Calculated properties

Crystal & Space group & System & Method & Remark & Result \\
\hline
Si2CN4 & Aea2 & Ni on C's site & r2SCAN & this charge state isn't settled & distance between Ni and its nearest neighbor N in the +1 charge state 1.67 Å; Ni off-site displacement, q = +1 1.14 Å; distance between Ni and its nearest neighbor N in the 0 charge state 1.60 Å; Ni off-site displacement, q = 0 0.60 Å; distance between Ni and its nearest neighbor N in the -1 charge state 1.63 Å; Ni off-site displacement, q = -1 0.49 Å \\
Al7BN8 & Cm & Ni at the Al position, an ordered alloy, on the 4b site with 4 N neighbours at a mean 1.90 Å & DD-RSH-CAM & - & distance between Ni and its nearest neighbor N in the -1 charge state 1.98 Å; Ni off-site displacement, q = -1 0.09 Å; distance between Ni and its nearest neighbor N in the -2 charge state 2.02 Å; Ni off-site displacement, q = -2 0.26 Å \\